DFT results

With HSE06, we obtain for Ag substituting for Ga in zinc-blende GaSb (F-43m) (12.5% Ag) (remark: doubtful: the moment doesn't fit the electron count, so bands are partly filled on this k-mesh) a theoretical gap between the highest occupied and lowest unoccupied levels of 0.000 eV, a net spin magnetisation per cell of 0.750 μB and a max. atomic spin moment ms of 0.121 μB.

With LDA, we obtain for an Al_Ge center (site 3 of 3) in Ge3 Si1 (Pmma, no. 51) (1 in 24) a theoretical gap between the highest occupied and lowest unoccupied levels of 0.000 eV.

With r²SCAN, we obtain for a V_In^0 center (site 1 of 2) in Cd1 In2 Se1 Te3 (P1, no. 1) (35-atom cell) a theoretical gap between the highest occupied and lowest unoccupied levels of 0.000 eV.

Calculations on a V_Pb^0 center (site 2 of 4) in Pb7 Se8 Sn1 (P-1, no. 2) (32-atom cell) with vdW-DF2 yield a theoretical gap between the highest occupied and lowest unoccupied levels of 0.198 eV.

With WC, we obtain for a Ge_Ga center in chalcopyrite CuGaTe2 (25% Ge) a theoretical gap between the highest occupied and lowest unoccupied levels of 0.000 eV.

With r²SCAN, we obtain for a Ru_Cd center in cinnabar CdTe (1 in 12) a theoretical gap between the highest occupied and lowest unoccupied levels of 0.156 eV.

Calculations on MnPdO4 (P-1) with SOGGA yield a theoretical gap between the highest occupied and lowest unoccupied levels of 0.059 eV.

Calculations on a neutral Se interstitial in Ag2SnSe3 (Cm) (36-atom cell) with GGA-PBEsol yield a theoretical gap between the highest occupied and lowest unoccupied levels of 0.000 eV.

Calculations on Ba2 Sn1 Zn1 (Fm-3m, no. 225) with r²SCAN yield a theoretical gap between the highest occupied and lowest unoccupied levels of 0.022 eV.

With r²SCAN, we obtain for a Re_Ta center in M-YTaO4 (1 in 4) a theoretical gap between the highest occupied and lowest unoccupied levels of 1.183 eV.

Calculations on a neutral Al vacancy in Ga3AlP4 (P-1) (32-atom cell) with r2SCAN+D4 (remark: doubtful: the moment doesn't fit the electron count, so bands are partly filled on this k-mesh) yield a theoretical gap between the highest occupied and lowest unoccupied levels of 0.000 eV.

Calculations on a V_As^0 center (site 3 of 4) in Al1 As3 Ga2 (R3, no. 146) (48-atom cell) with HSE06 yield a theoretical gap between the highest occupied and lowest unoccupied levels of 0.000 eV.

With LC-ωPBE, we obtain for Al1 Cr1 La3 S7 (P63, no. 173) a theoretical gap between the highest occupied and lowest unoccupied levels of 4.050 eV and a max. atomic spin moment ms of 3.687 μB.

Calculations on an O_Se center (3-fold site) in laitakarite (Bi4Se3) (1 in 12) with LDA yield a theoretical gap between the highest occupied and lowest unoccupied levels of 0.000 eV.

With N12, we obtain for a Ta_i^0 center in Ta1 Te3 (P21/m, no. 11) (32-atom cell) a theoretical gap between the highest occupied and lowest unoccupied levels of 0.000 eV.

With HSE06, we obtain for Hg4 S1 Te3 (R3m, no. 160) a theoretical gap between the highest occupied and lowest unoccupied levels of 0.000 eV.

Calculations on Bi2 Cd1 Li2 Mg1 (P-4m2, no. 115) with AM05 yield a theoretical gap between the highest occupied and lowest unoccupied levels of 0.000 eV.

With GGA-PBEsol, we obtain for a Si_C center in C1 S1 Sc1 Y1 (P63mc, no. 186) (1 in 8) a theoretical gap between the highest occupied and lowest unoccupied levels of 0.000 eV.

With HSE06, we obtain for a V_In^0 center (site 1 of 3) in Ga1 In3 S4 (Pm, no. 6) (32-atom cell) a theoretical gap between the highest occupied and lowest unoccupied levels of 0.968 eV, a net spin magnetisation per cell of 1 μB and a max. atomic spin moment ms of 0.414 μB.

With HSE06, we obtain for a Cd_i^0 center in Cd5 S1 Te5 Zn1 (Pmm2, no. 25) (24-atom cell) a theoretical gap between the highest occupied and lowest unoccupied levels of 0.000 eV.

With HSE06, we obtain for a Ge_Ga center (next to 1 As and 3 Sb) in As3 Ga2 In5 Sb4 (Cm, no. 8) (1 in 6) a theoretical gap between the highest occupied and lowest unoccupied levels of 0.000 eV.

With GGA-PBEsol, we obtain for an Ag_Sn center (3-fold site) in Ge4 Se1 Sn2 Te5 (P3m1, no. 156) (1 in 6) a theoretical gap between the highest occupied and lowest unoccupied levels of 0.000 eV.

Calculations on a Rh_Ta center in fergusonite GdTaO4 (C2/c, no. 15) (1 in 4) with HSE06 yield a theoretical gap between the highest occupied and lowest unoccupied levels of 1.664 eV, a net spin magnetisation per cell of 30 μB and a max. atomic spin moment ms of 6.941 μB.

With DD-r2SCANH, we obtain for a V_Ba^0 center in Ba1 O1 S1 Zn1 (Pca21, no. 29) (32-atom cell) (remark: doubtful) a theoretical gap between the highest occupied and lowest unoccupied levels of 1.393 eV.